With ωB97M-V/SMD//B3LYP-D4, we obtain for aqueous-phase scission of the silicon–oxygen bond in Si(OSiH$_3$)$_3$-OH (a molecular model for SiO$_2$) by NH$_3$ (3 additional explicit water molecules, 1 M etchant, associative mechanism) (remark: this method missed its lab check) a fourth transition-state free energy with respect to infinitely separated reactants (silicon–oxygen bond cleavage, 25 °C) of 98.9 kJ mol⁻¹ and a product-complex free energy at 25 °C, referenced to the free reactants of 73.0 kJ mol⁻¹.
Calculations on the aqueous cleavage of the Si-N bond of Si(NH2)F2-N(SiH3)2 (a cluster model of silicon nitride) by H3PO4 with H3O⁺ (3 further explicit waters, etchant at 1 mol/L, its parts already together, associative path) with r2SCAN-D4/SMD//B3LYP-D4 (remark: this method missed its lab check; in ωB97M-V/SMD it lies below a neighboring minimum, so is no barrier from that side) yield a fourth transition-state free energy with respect to infinitely separated reactants (hydrogen transfer, 25 °C) of -57.9 kJ mol⁻¹.
Calculations on the attack of HF$_2$⁻(aq) that breaks the Ti–O bond of TiF$_3$-OSi(OH)$_3$ (a cluster representing titanium silicate) (microsolvated by 3 extra waters, 1 mol/L etchant, metal binds the entering ligand first) with PBE0-D3(BJ)/SMD//B3LYP-D4 (remark: this method missed its lab check; includes the metal's uptake of water; the metal may hold too few waters; forms with a further bridge, which can be much lower, were left out) yield a fourth transition-state free energy with respect to infinitely separated reactants (titanium–oxygen bond cleavage, 25 °C) of -45.6 kJ mol⁻¹ and a product-complex free energy at 25 °C, referenced to the free reactants of -74.5 kJ mol⁻¹.
Calculations on aqueous-phase Si–O hydrolysis of the borosilicate glass model SiF$_3$–OB(OH)$_2$ with H$_3$O⁺ as the acid (3 additional explicit water molecules, 1 M etchant, associative mechanism) with LC-ωPBE-D3(BJ)/SMD//B3LYP-D4 (remark: this method missed its lab check; probably too high, as the hydronium must stay beside the bond) yield a fourth transition-state free energy with respect to infinitely separated reactants (silicon–oxygen bond cleavage, 25 °C) of 64.2 kJ mol⁻¹ and a product-complex free energy at 25 °C, referenced to the free reactants of 37.2 kJ mol⁻¹.
Calculations on aqueous-phase Si-N cleavage by HF + H$_3$PO$_4$ in Si(NH$_2$)$_2$(OH)-NH$_2$ (SiN cluster model) (3 more waters included explicitly, 1 mol dm⁻³ etchant with its components already associated, proceeds associatively) with PBE0-D3(BJ)/SMD//B3LYP-D4 (remark: this method missed its lab check) yield a relative Gibbs energy of TS4 (Si-O bond forming, 25 °C, separated reactants = 0) of -59.5 kJ mol⁻¹, a ΔG for forming the fifth intermediate, an adduct, from the separate reactants at 25 °C of -102.0 kJ mol⁻¹, a G$_{rel}$ of intermediate 6 (adduct, 25 °C, zero at isolated reactants) of -137.0 kJ mol⁻¹, a G(TS6, Si-N breaking) − G(separated reactants) at 25 °C of -99.8 kJ mol⁻¹ and a product-complex free energy at 25 °C, referenced to the free reactants of -143.3 kJ mol⁻¹.
With ωB97M-V/C-PCM//B3LYP-D4, we obtain for aqueous-phase scission of the silicon–oxygen bond in SiF$_3$-OSi(OH)$_3$ (a molecular model for SiO$_2$) by H$_3$PO$_4$ (4 additional explicit water molecules, 1 M etchant, associative mechanism) (remark: this method missed its lab check; in ωB97M-V/SMD it lies below a neighboring minimum, so is no barrier from that side) a fourth transition-state free energy with respect to infinitely separated reactants (hydrogen transfer, 25 °C) of 44.6 kJ mol⁻¹.
Calculations on the cleavage of the Si–N bond of the silicon nitride cluster model SiF$_3$-NHSiH$_3$ by HF in aqueous solution (2 additional explicit water molecules, 1 M etchant, associative mechanism) with LC-ωPBE-D3(BJ)/SMD//B3LYP-D4 (remark: this method missed its lab check; no saddle was found, so a constrained structure stands in for it) yield a fourth transition-state free energy with respect to infinitely separated reactants (silicon–nitrogen bond cleavage, 25 °C) of -1.9 kJ mol⁻¹.
With ωB97M-V/SMD//B3LYP-D4, we obtain for the aqueous cleavage of the Si-N bond of SiF3-NHSiF3 (a cluster model of silicon nitride) by water (helped by H3PO4) (3 further explicit waters, etchant at 1 mol/L, associative path) (remark: this method missed its lab check; in ωB97M-V/SMD it lies below a neighboring minimum, so is no barrier from that side) a fourth transition-state free energy with respect to infinitely separated reactants (hydrogen transfer, 25 °C) of -19.9 kJ mol⁻¹.
Calculations on the aqueous oxidation of the Si-B bond of SiH2(OH)-BH3⁻ (a cluster model of boron-doped silicon) by H2SO5 (stepwise oxidation mechanism, with 3 additional explicit waters, etchant as a preformed complex at 1 M) with PBE0-D3(BJ)/SMD//B3LYP-D4 (remark: this method missed its lab check) yield a Gibbs energy of the fourth transition state relative to the separated reactants (B-O forms, Si-B breaks, O-O breaks and 2 H transfers, 25 °C) of 51.1 kJ/mol and a product-complex free energy at 25 °C, referenced to the free reactants of -478.8 kJ mol⁻¹.
With LC-ωPBE-D3(BJ)/SMD//B3LYP-D4, we obtain for the aqueous-phase reaction of H$_3$PO$_4$, aided by H$_3$O⁺, with the silicon nitride model compound Si(NH$_2$)F$_2$-NHSiH$_3$ to break the Si–N bond (3 more waters included explicitly, 1 mol dm⁻³ etchant with its components already associated, proceeds associatively) (remark: this method missed its lab check; in ωB97M-V/SMD it lies below a neighboring minimum, so is no barrier from that side) a fourth transition-state free energy with respect to infinitely separated reactants (hydrogen transfer, 25 °C) of -85.6 kJ mol⁻¹.
Calculations on the Si–O bond-breaking reaction of H$_3$PO$_4$ with the hafnium silicate cluster Si(OH)$_3$-OHf(OH)$_3$ in water (3 additional explicit water molecules, 1 M etchant, associative mechanism) with ωB97M-V/SMD//B3LYP-D4 (remark: this method missed its lab check; includes the metal's uptake of water; the metal may hold too few waters; forms with a further bridge, which can be much lower, were left out) yield a fourth transition-state free energy with respect to infinitely separated reactants (silicon–oxygen bond cleavage, 25 °C) of -2.7 kJ mol⁻¹.
With LC-ωPBE-D3(BJ)/SMD//B3LYP-D4, we obtain for aqueous Si–N hydrolysis of the SiF$_3$-NHSiF$_3$ cluster model of SiN_x with water as the attacking species (in neat water with 3 additional explicit waters, associative route) (remark: this method missed its lab check) a fourth transition-state free energy with respect to infinitely separated reactants (silicon–nitrogen bond cleavage, 25 °C) of -1.7 kJ mol⁻¹ and a product-complex free energy at 25 °C, referenced to the free reactants of -25.9 kJ mol⁻¹.
With r2SCAN-D4/SMD//B3LYP-D4, we obtain for the cleavage of the Si–N bond of the silicon nitride cluster model Si(NHSiH$_3$)F$_2$-NHSiH$_3$ by HF in aqueous solution (3 additional explicit water molecules, 1 M etchant, associative mechanism) (remark: this method missed its lab check) a fourth transition-state free energy with respect to infinitely separated reactants (silicon–nitrogen bond cleavage, 25 °C) of 2.5 kJ mol⁻¹.
With ωB97M-V/C-PCM//B3LYP-D4, we obtain for the aqueous cleavage of the Si-O bond of Si(OH)F2-OSiH3 (a cluster model of SiO2) by acid hydrolysis with H3O⁺ (6 further explicit waters, etchant at 1 mol/L, associative path) (remark: this method missed its lab check; in ωB97M-V/SMD it lies below a neighboring minimum, so is no barrier from that side; probably too high, as the hydronium must stay beside the bond) a fourth transition-state free energy with respect to infinitely separated reactants (silicon–oxygen bond cleavage, 25 °C) of 65.6 kJ mol⁻¹.
Calculations on Si–O bond cleavage in Si(OSiH$_3$)F$_2$-OSiH$_3$ (a cluster model of SiO$_2$) by HF$_2$⁻ in aqueous solution (2 additional explicit water molecules, 1 M etchant, associative mechanism) with ωB97M-V/C-PCM//B3LYP-D4 (remark: this method missed its lab check) yield a fourth transition-state free energy with respect to infinitely separated reactants (silicon–oxygen bond cleavage, 25 °C) of 4.9 kJ mol⁻¹ and a product-complex free energy at 25 °C, referenced to the free reactants of -4.9 kJ mol⁻¹.
With LC-ωPBE-D3(BJ)/SMD//B3LYP-D4, we obtain for Si-O bond cleavage of the [SiF$_3$-OAl(OH)$_3$]⁻ cluster (model of Al silicate) by H$_3$PO$_4$ (aq) (3 additional explicit water molecules, 1 M etchant, associative mechanism) (remark: this method missed its lab check; includes the metal's uptake of water; the metal may hold too few waters; forms with a further bridge, which can be much lower, were left out) a fourth transition-state free energy with respect to infinitely separated reactants (hydrogen transfer, 25 °C) of -8.5 kJ mol⁻¹, a Gibbs free energy change from the separated reactants to the fourth intermediate (an adduct) at 25 °C of -8.3 kJ mol⁻¹, a relative free energy ΔG of the Si–O bond-breaking transition state TS5 at 25 °C (separated reactants taken as zero) of 26.6 kJ mol⁻¹ and a product-complex free energy at 25 °C, referenced to the free reactants of -5.6 kJ mol⁻¹.